We ran binary-encounter-Bethe (BEB) theory on Hartree-Fock orbitals with an ωB97M-V threshold on gaseous TaF3(OH) (name: trifluoro(hydroxo)tantalum) (remark: not checked against measurements; Hartree-Fock's electronic state may differ from DFT's) and found that its peak total electron-impact ionization cross section is 8.10 Å² and its electron energy at the peak of the ionization cross section is 110 eV.
We ran binary-encounter-Bethe (BEB) theory on Hartree-Fock orbitals with an ωB97M-V threshold on gaseous VO(NH2) (name: amidooxovanadium) (remark: not checked against measurements; its ionization threshold is unsure; Hartree-Fock's electronic state may differ from DFT's) and found that its peak total electron-impact ionization cross section is 7.77 Å² and its electron energy at the peak of the ionization cross section is 85 eV.
When gaseous CClBrI (name: bromochloroiodomethyl radical) is calculated with binary-encounter-Bethe (BEB) theory on Hartree-Fock orbitals with an ωB97M-V threshold (remark: not checked against measurements), the peak total electron-impact ionization cross section is 13.6 Å² and the electron energy at the peak of the ionization cross section is 64 eV.
We ran binary-encounter-Bethe (BEB) theory on Hartree-Fock orbitals with an ωB97M-V threshold on gaseous CHFClI (name: chlorofluoroiodomethane) (remark: not checked against measurements) and found that its peak total electron-impact ionization cross section is 10.6 Å² and its electron energy at the peak of the ionization cross section is 70 eV.
We ran binary-encounter-Bethe (BEB) theory on Hartree-Fock orbitals with an ωB97M-V threshold on gaseous TaHF3 (name: trifluorohydridotantalum) (remark: not checked against measurements; Hartree-Fock's electronic state may differ from DFT's) and found that its peak total electron-impact ionization cross section is 6.98 Å² and its electron energy at the peak of the ionization cross section is 106 eV.
We ran binary-encounter-Bethe (BEB) theory on Hartree-Fock orbitals with an ωB97M-V threshold on gaseous Ti(GeH3)Cl3 (name: trichloro(germyl)titanium) (remark: not checked against measurements; Hartree-Fock's electronic state may differ from DFT's) and found that its peak total electron-impact ionization cross section is 16.2 Å² and its electron energy at the peak of the ionization cross section is 70 eV.
When gaseous SiH3(NH2) (name: aminosilane) is calculated with binary-encounter-Bethe (BEB) theory on Hartree-Fock orbitals with an ωB97M-V threshold (remark: not checked against measurements), the peak total electron-impact ionization cross section is 6.85 Å² and the electron energy at the peak of the ionization cross section is 69 eV.
We ran binary-encounter-Bethe (BEB) theory on Hartree-Fock orbitals with an ωB97M-V threshold on gaseous RuF(CO)4 (name: tetracarbonylfluororuthenium) (remark: not checked against measurements; Hartree-Fock's electronic state may differ from DFT's) and found that its peak total electron-impact ionization cross section is 15.1 Å² and its electron energy at the peak of the ionization cross section is 101 eV.
We ran binary-encounter-Bethe (BEB) theory on Hartree-Fock orbitals with an ωB97M-V threshold on gaseous WH2F4 (name: tetrafluorodihydridotungsten) (remark: not checked against measurements; Hartree-Fock's electronic state may differ from DFT's) and found that its peak total electron-impact ionization cross section is 8.00 Å² and its electron energy at the peak of the ionization cross section is 114 eV.
When gaseous Sn(NMe2)3 (name: tris(dimethylamido)tin) is calculated with binary-encounter-Bethe (BEB) theory on Hartree-Fock orbitals with an ωB97M-V threshold (remark: not checked against measurements), the peak total electron-impact ionization cross section is 27.1 Å² and the electron energy at the peak of the ionization cross section is 74 eV.
When gaseous CrOF3 (name: trifluorooxochromium) is calculated with binary-encounter-Bethe (BEB) theory on Hartree-Fock orbitals with an ωB97M-V threshold (remark: not checked against measurements; its ionization threshold is unsure; Hartree-Fock's electronic state may differ from DFT's), the peak total electron-impact ionization cross section is 6.43 Å² and the electron energy at the peak of the ionization cross section is 128 eV.
We ran binary-encounter-Bethe (BEB) theory on Hartree-Fock orbitals with an ωB97M-V threshold on gaseous GaFI (name: fluoroiodogallium) (remark: not checked against measurements) and found that its peak total electron-impact ionization cross section is 8.61 Å² and its electron energy at the peak of the ionization cross section is 68 eV.
When gaseous ZrCl3(OtBu) (name: (tert-butoxo)trichlorozirconium) is calculated with binary-encounter-Bethe (BEB) theory on Hartree-Fock orbitals with an ωB97M-V threshold (remark: not checked against measurements; Hartree-Fock's electronic state may differ from DFT's), the peak total electron-impact ionization cross section is 24.2 Å² and the electron energy at the peak of the ionization cross section is 76 eV.
When gaseous SrO (name: strontium monoxide) is calculated with binary-encounter-Bethe (BEB) theory on Hartree-Fock orbitals with an ωB97M-V threshold (remark: not checked against measurements), the peak total electron-impact ionization cross section is 9.18 Å² and the electron energy at the peak of the ionization cross section is 52 eV.
We ran binary-encounter-Bethe (BEB) theory on Hartree-Fock orbitals with an ωB97M-V threshold on gaseous Co(O)H2 (name: dihydridooxocobalt) (remark: not checked against measurements; Hartree-Fock's electronic state may differ from DFT's; a species has a lower, rearranged form) and found that its peak total electron-impact ionization cross section is 4.97 Å² and its electron energy at the peak of the ionization cross section is 100 eV.
When gaseous RuH2F (name: fluorodihydridoruthenium) is calculated with binary-encounter-Bethe (BEB) theory on Hartree-Fock orbitals with an ωB97M-V threshold (remark: not checked against measurements; Hartree-Fock's electronic state may differ from DFT's; a species has a lower, rearranged form), the peak total electron-impact ionization cross section is 7.07 Å² and the electron energy at the peak of the ionization cross section is 86 eV.
When gaseous Si(NEt2)2 (name: bis(diethylamido)silicon) is calculated with binary-encounter-Bethe (BEB) theory on Hartree-Fock orbitals with an ωB97M-V threshold (remark: not checked against measurements), the peak total electron-impact ionization cross section is 28.8 Å² and the electron energy at the peak of the ionization cross section is 74 eV.
We ran binary-encounter-Bethe (BEB) theory on Hartree-Fock orbitals with an ωB97M-V threshold on gaseous GeH2(tBu) (name: (tert-butyl)dihydridogermanium) (remark: not checked against measurements) and found that its peak total electron-impact ionization cross section is 15.0 Å² and its electron energy at the peak of the ionization cross section is 68 eV.
We ran binary-encounter-Bethe (BEB) theory on Hartree-Fock orbitals with an ωB97M-V threshold on gaseous Sn(OH)4 (name: tetrahydroxotin) (remark: not checked against measurements) and found that its peak total electron-impact ionization cross section is 9.73 Å² and its electron energy at the peak of the ionization cross section is 93 eV.
We ran binary-encounter-Bethe (BEB) theory on Hartree-Fock orbitals with an ωB97M-V threshold on gaseous BH2(SiH3) (name: (silyl)borane) (remark: not checked against measurements) and found that its peak total electron-impact ionization cross section is 7.23 Å² and its electron energy at the peak of the ionization cross section is 62 eV.
We ran binary-encounter-Bethe (BEB) theory on Hartree-Fock orbitals with an ωB97M-V threshold on gaseous SO2Cl (name: chlorodioxosulfur) (remark: not checked against measurements) and found that its peak total electron-impact ionization cross section is 7.56 Å² and its electron energy at the peak of the ionization cross section is 90 eV.
We ran binary-encounter-Bethe (BEB) theory on Hartree-Fock orbitals with an ωB97M-V threshold on gaseous GeH2(NMe2)2 (name: bis(dimethylamino)germane) (remark: not checked against measurements) and found that its peak total electron-impact ionization cross section is 19.4 Å² and its electron energy at the peak of the ionization cross section is 74 eV.
When gaseous Ru(allyl)(cod) (name: (allyl)(1,5-cyclooctadiene)ruthenium) is calculated with binary-encounter-Bethe (BEB) theory on Hartree-Fock orbitals with an ωB97M-V threshold (remark: not checked against measurements; Hartree-Fock's electronic state may differ from DFT's), the peak total electron-impact ionization cross section is 32.7 Å² and the electron energy at the peak of the ionization cross section is 74 eV.
When gaseous NHBr (name: bromohydridonitrogen) is calculated with binary-encounter-Bethe (BEB) theory on Hartree-Fock orbitals with an ωB97M-V threshold (remark: not checked against measurements), the peak total electron-impact ionization cross section is 5.84 Å² and the electron energy at the peak of the ionization cross section is 71 eV.